Calculated properties

[HSE06 ΔSCF on r2SCAN+rVV10 geometries] non-crystalline SiO2 carrying 4.1 Si-CH3 terminations per nm² of surface, Al atom (bonded to 2 C and Cl, and to O of the surface) of intact adsorbed AlMe2Cl, 0.69 nm⁻² coverage (remark: not checked against measurements; one small patch, and a learned potential made the glass): Al 2p3/2 CLS (reference: Al bonded to 2 C and Cl in AlMe2Cl gas) = -2.24 eV
[RPBE ΔSCF on r2SCAN+rVV10 geometries] bare RuAl (110) substrate, surface Al atom (bonded to 6 Ru and 3 Al, and to 2 C and Cr of the adsorbate; 0.1 Å below the adsorbate-free surface's top heavy atom) beside reacted Cr(CO)6 (split into C5CrO5 (on Al and Ru) and CO (on Al and Ru)), 1.00 nm⁻² coverage (remark: its lab check passed, but had no case like this; other products may be lower): aluminum 2p3/2 core-electron binding energy shift (ΔCEBE) from the same level in the substrate = 0.64 eV